HSE06 run on Ga2Al2As3Sb [Cmm2], +2% [010] uniaxial strain finished: longest distance from Sb to its first shell of neighbours = 2.620 Å, mean transverse strain = -0.468 %
r2SCAN run on GaAlAsSb [Pmm2], (001) biaxial strain, ε = -2.4% finished: longest distance from Sb to its first shell of neighbours = 2.618 Å, strain normal to the (001) plane = 2.109 %
HSE06+D3 run on orthorhombic antimony(III) selenide, +2% [001] uniaxial strain finished: longest distance from Sb to its first shell of neighbours = 2.958 Å, mean transverse strain = -0.606 %
r2SCAN run on In4GaSb5 [Imm2], +2.4% biaxial strain in the (001) plane finished: longest distance from Sb to its first shell of neighbours = 2.865 Å, strain normal to the (001) plane = -2.469 %
HSE06 run on Rb4Li2BiSb [Amm2] finished: longest distance from Sb to its first shell of neighbours = 2.683 Å
r²SCAN+D3(BJ) run on BiSbTe5 [Cm], -1% uniaxial strain along [010] finished: longest distance from Sb to its first shell of neighbours = 3.470 Å, mean transverse strain = 0.303 %
r2SCAN run on Al3PSb2 [Imm2], (001) biaxial strain, ε = +3% finished: longest distance from Sb to its first shell of neighbours = 2.712 Å, strain normal to the (001) plane = -2.977 %
r2SCAN run on BiSbO3 [Pna2_1], +3% [100] uniaxial strain finished: longest distance from Sb to its first shell of neighbours = 2.019 Å, mean transverse strain = -0.828 %
PBEsol run on InSb2Te [P-1] finished: longest distance from Sb to its first shell of neighbours = 3.326 Å
r²SCAN+D3(BJ) run on Sb2SSeTe [P2_1/m] (remark: doubtful) finished: longest distance from Sb to its first shell of neighbours = 3.153 Å
r²SCAN+D3(BJ) run on SbO2At [Cmcm], (001) biaxial strain, ε = -2% finished: longest distance from Sb to its first shell of neighbours = 2.127 Å, strain normal to the (001) plane = 1.047 %
r2SCAN run on GaBAsSb [Pmm2], pressure: 3 GPa finished: longest distance from Sb to its first shell of neighbours = 2.536 Å, change in volume = -3.379 %
r2SCAN run on Ba2AgAuSb2 [Pc], +0.5% [100] uniaxial strain finished: longest distance from Sb to its first shell of neighbours = 2.783 Å, mean transverse strain = -0.138 %
r²SCAN+D3(BJ) run on Bi3SbS4Br4 [P1], -1.2% biaxial strain in the (100) plane finished: longest distance from Sb to its first shell of neighbours = 2.545 Å, strain normal to the (100) plane = 1.091 %
HSE06 run on SbNbO4 [Cmc2_1], (001) biaxial strain, ε = -1.6% finished: longest distance from Sb to its first shell of neighbours = 2.191 Å, strain normal to the (001) plane = 1.795 %
r2SCAN run on Ir2SbAsSe2 [P2_1], -1.5% [001] uniaxial strain finished: longest distance from Sb to its first shell of neighbours = 2.578 Å, mean transverse strain = 0.284 %